{"compound": "TaSn2Se4Te2", "space_group": "C2/m", "system": "-1% biaxial strain parallel to (001)", "method": "LDA", "density of states within about 0.2 eV of the Fermi level [states/eV per atom]": 0.422, "energy relative to the unstrained cell [meV/atom]": 0.944, "mean in-plane stress, positive in tension [GPa]": -0.643}